{"compound": "AlAgSc", "space_group": "P63/mmc", "method": "r2SCAN", "DOS(E_F) [per eV per atom]": 0.61}
{"compound": "CuPdSb2", "space_group": "P-3m1", "method": "r2SCAN", "DOS(E_F) [per eV per atom]": 0.40}
{"compound": "In3Pd12W", "space_group": "P4/mmm", "method": "r2SCAN", "DOS(E_F) [per eV per atom]": 0.39}
{"compound": "RhZnAl4", "space_group": "I41/amd", "method": "r2SCAN", "DOS(E_F) [per eV per atom]": 0.37}
{"compound": "ZrNiAs", "space_group": "Pnma", "method": "r2SCAN", "DOS(E_F) [per eV per atom]": 0.45}
{"compound": "Cu4RbP2", "space_group": "R-3m", "method": "r2SCAN", "DOS(E_F) [per eV per atom]": 0.23}
{"compound": "Ga2AgSc", "space_group": "Pnma", "method": "r2SCAN", "DOS(E_F) [per eV per atom]": 0.13}
{"compound": "AlZn2Ag6", "space_group": "C2/c", "method": "r2SCAN", "DOS(E_F) [per eV per atom]": 0.25}
{"compound": "Al9Co4Ti11", "space_group": "Cmmm", "method": "r2SCAN", "DOS(E_F) [per eV per atom]": 0.48}
{"compound": "CoTa2P", "space_group": "P21/m", "method": "r2SCAN", "DOS(E_F) [per eV per atom]": 0.47}
{"compound": "InRuSc3", "space_group": "Fmmm", "method": "r2SCAN", "DOS(E_F) [per eV per atom]": 0.56}
{"compound": "AlAuSc", "space_group": "Pnma", "method": "r2SCAN", "DOS(E_F) [per eV per atom]": 0.52}
{"compound": "RuVAs", "space_group": "Pnma", "method": "r2SCAN", "DOS(E_F) [per eV per atom]": 0.14}
{"compound": "Pt6Rh5Ni", "space_group": "Immm", "method": "r2SCAN", "DOS(E_F) [per eV per atom]": 1.33}
{"compound": "Pd5NiSc6", "space_group": "Immm", "method": "r2SCAN", "DOS(E_F) [per eV per atom]": 0.60}
{"compound": "Zn2Ba3Ge2", "space_group": "C2/m", "method": "r2SCAN", "DOS(E_F) [per eV per atom]": 0.51}